Simulation summary

DFT (r2SCAN) run on Fr₄BiAsP₄ [No. 42] (remark: doubtful: the cell and its end members may not have kept one structure) finished: excess enthalpy over a mechanical mixture of Fmmm Fr₂AsP₂ and Fmmm Fr₂BiP₂ = 2.542 meV per atom